Simulation summary

When the etch step *Al + *OH + HF(g) + NH3(g) → *Al-F + H2O(g) + NH3(g) (HF turning OH into H2O, with NH3 as the proton's relay) on AlN(10-10), with one OH on each top Al and one H on each top N (0.93 nm² cell) is calculated with r²SCAN+rVV10 (remark: the saddle covers only a later part of the step; the surface is metastable, as it has a lower form), the Al-F distance at the transition state (a bond that the reaction forms) is 2.72 Å, the N-H distance at the transition state (a bond that the reaction forms) is 1.17 Å, the O-H distance at the transition state (a bond that the reaction forms) is 2.35 Å, the scissile F–H bond length in the transition structure is 1.25 Å, the scissile N–H bond length in the transition structure is 1.02 Å and the scissile O–Al bond length in the transition structure is 1.75 Å.